diamond cubic Si, substitutional Cd impurity, charge state 0, S = 1, approximately C_3v symmetry
functional: HSE06
remark: the ground state is unsure
summed spin population Σρ(Cd): 0.25 electrons
summed spin population Σρ(Si): 1.75 electrons